First-principles data

compound & symmetry & system & functional & remark & electron effective mass [m_0] \\
\hline
2H-tungsten(IV) selenide & - & -1% isotropic strain within the (0001) plane & PBE+D3(BJ) & - & 0.42 \\
trigonal WMoSe2Te2 & P3m1 & -1% isotropic strain within the (0001) plane & MS2 & - & 0.51 \\
trigonal CdMg3S3Te & P3m1 & - & LDA & - & 0.18 \\
monoclinic Cd4Se3Te & Cm & sheared by +3.38% between the [010] and [100] axes & r2SCAN & - & 0.09 \\
monoclinic B12GeC2 & Cm & uniaxially strained by -1.2% along [001] & GLLB-SC & doubtful & 0.43 \\
trigonal PbZnSe2 & P3m1 & - & LDA & - & 0.35 \\
orthorhombic Pb2ZrSnO6 & Pmm2 & uniaxially strained by +0.75% along [100] & PBE & - & 0.36 \\
BiAsTa2O4S4 & - & two-dimensional crystal & PBEsol & - & 0.53 \\
tetragonal KLaSn2O6 & I-42m & - & PBEsol & - & 0.32 \\
orthorhombic YSc3AlInN6 & Pmm2 & uniaxially strained by +1.6% along [100] & PBEsol & - & 0.36 \\
GeSiO4 & P-6m2 & - & LAK & - & 0.53 \\
rhombohedral Na2TaNbO6 & R-3 & uniaxially strained by -1% along [0001] & r²SCAN+rVV10 & doubtful & 0.50 \\
orthorhombic Pb2ZrHfO6 & Amm2 & - & PBEsol & - & 0.34 \\
SiSe2 & P6222 & - & PBE & - & 0.16 \\
tetragonal Pb2HfSnO6 & P4/mmm & - & PBEsol & - & 0.28 \\
monoclinic Sc2B3N5 & C2 & - & LDA & doubtful & 1.33 \\